Computed values

With LDA, we obtain for Pca2₁ Hf0.5Zr0.5O2 with 3.12% Sr on cation sites, compensated by vacancies on 1.56% of O sites (film orientation (111), biaxial strain +2%, alloy model: one Zr16Hf15SrO63 SQS, domain state: single, tensor axes: 1 = long axis, 3 = P direction from the fluorite reference) (remark: not checked against measurements) a piezoelectric strain coefficient d33,f of a clamped thin film, normal to the film plane of -0.01 pm/V. With HSE06 on r2SCAN geometries, we obtain for an O atom (bonded to 2 In and 2 Zn at 2.05 to 2.19 Å) in In-Zn-O in the amorphous phase (In:Zn at. ratio 2:1) (sample 2, generated by quenching, no defect introduced) (remark: such values missed their lab check; a learned potential made the glass) a C_Q(¹⁷O) of -3.85 MHz. With RPBE + transition-state theory with r2SCAN vibrations, we obtain for Ru2Si (space group Pnma, #62) (exactly stoichiometric) (remark: the same calculation in r2SCAN missed its lab check on diffusion in compounds; a lower path may exist) a diffusion activation energy Q of Si along [100] for net transport, not tracer diffusion, at 300 °C of 3.56 eV, a log₁₀ of the a-axis Si diffusivity for net mass transport (not the tracer diffusivity) in cm²/s at 100 °C of -48.2, a log₁₀ of the a-axis Si diffusivity for net mass transport (not the tracer diffusivity) in cm²/s at 300 °C of -31.6 and a log₁₀ of the a-axis Si diffusivity for net mass transport (not the tracer diffusivity) in cm²/s at 400 °C of -26.9. Calculations on the reaction Ru(dmbd)(CO)3 → Ru(dmbd)(CO)2* + CO* (Ru(dmbd)(CO)3 = tricarbonyl(2,3-dimethylbutadiene)ruthenium) at a full inhibitor layer of pyridine (bound by pyridine → C5H4N* + ½ H2; 4.7 per nm²), less one molecule per cell, on clean copper (111) surface (supercell area 1.48 nm², p_gas = 10 Pa) with transition-state theory on optB88-vdW//r2SCAN+rVV10 (remark: not checked against measurements; an unconfirmed saddle; the product can fall back, so it assumes a further step that takes 1 s; with estimated vibrations) yield a common logarithm of the net per-site reaction rate in s⁻¹ at 150 °C, competition from other reactions ignored of -16.4, a common logarithm of the net per-site reaction rate in s⁻¹ at 250 °C, competition from other reactions ignored of -14.5 and a common logarithm of the net per-site reaction rate in s⁻¹ at 350 °C, competition from other reactions ignored of -14.7. With HSE06 on r2SCAN geometries, we obtain for a Zn atom (bonded to 5 O at 1.97 to 2.20 Å) in amorphous 1:1:4 indium-gallium-zinc oxide (sample 1, generated by quenching, no defect introduced) (remark: such values missed their lab check; a learned potential made the glass) an electric quadrupole interaction constant C_Q(⁶⁷Zn) of 6.0 MHz. Calculations on oxygen interstitial (O_i) in a-In-Ga-Zn-O with In:Ga:Zn = 1:3:6 (electron chemical potential at the CBM, ½O2 as the reservoir) with HSE06 (remark: a learned potential made the glass; not checked against measurements, and a related check on crystals missed) yield a SD of E_form over sites (charge state 0) of 0.24 eV and a SD of E_form over sites (charge state -2) of 0.32 eV. With HSE06, we obtain for Pd replacing Si in β-silicon nitride (μ_tot(q = +1) = 1 μB, μ_tot(q = 0) = 2 μB) (remark: the spin is unsure) a ΔQ (+1/0) of 1.78 amu^½ Å and a max. atomic displacement, +1/0 of 0.18 Å. With ωB97M-V//ωB97X-D3(BJ), we obtain for H atom elimination from TaH2Cl3 upon gas-phase electron capture to leave the TaHCl3⁻ anion (remark: not checked against measurements) a reaction threshold energy from thermochemistry at 0 K of 0.76 eV.